First-principles data

Q: What does PBEsol give for PtS₈Sn₃ [R3̄m] (remark: doubtful)?
A: The static dielectric constant is 13.

Task: estimate the r2SCAN+D3(BJ) result for F₃O₃Rb₃W [R3].
Answer: static dielectric constant 7

Q: What does r²SCAN give for Ga₄GeSe₂Si [I4̄] (remark: doubtful)?
A: The static dielectric constant is 15.

Task: estimate the PBEsol result for AsS₂Sc [P1] (remark: doubtful).
Answer: static dielectric constant 17